## monoclinic ordered KNa0.5Rb0.5AgBi (space group Pm)
PBEsol results
volume: 34 Å³ per atom

## BaZnS2 (space group R-3m)
rMS-RPBEl results
volume: 39 Å³ per atom

## cubic MgIn3O (space group Pm-3m)
r2SCAN+rVV10 results
volume: 22 Å³ per atom

## PdNiGe (space group P4/nmm)
r2SCAN+rVV10 results
volume: 13 Å³ per atom